DFT results

According to BEEF-vdW on rev-vdW-DF2 geometries, an ordered monolayer of the thiol C7H8S (R-SH → RS* + ½ H2, R = benzyl) on bare W(110) (remark: this kind of calculation missed its lab check) has a grafting density σ with minimum energy per molecule (σ = 3.54, 4.04 or 4.72) of 3.54 molecules/nm².
According to rev-vdW-DF2, an ordered monolayer of the sulfonic acid C12H26O3S (R-SO3H → RSO3* + ½ H2, R = dodecyl) on uncoated TiN(100) substrate (remark: this kind of calculation missed its lab check) has a grafting density σ with minimum energy per molecule (σ = 3.2, 3.74 or 4.48) of 3.20 molecules/nm².
At the optB88-vdW on rev-vdW-DF2 geometries level, an ordered monolayer of the thiol C8H18S (R-SH → RS* + H*, R = octyl, H* on a surface anion) on pristine m-HfO2(-111) (remark: this kind of calculation missed its lab check; at one density or more, protons moved, so the layer isn't quite the equation's product) shows a molecular surface concentration (2.29 or 4.58, whichever has the lower energy per molecule) of 2.29 molecules/nm².
At the r2SCAN+rVV10 on rev-vdW-DF2 geometries level, an ordered monolayer of the phosphonic acid C12H27O3P (R-PO(OH)2 → RPO3* + H2, R = dodecyl) on bare (0001)-oriented cobalt surface (remark: this kind of calculation missed its lab check) shows a grafting density σ with minimum energy per molecule (σ = 3.17, 3.81 or 4.76) of 4.76 molecules/nm².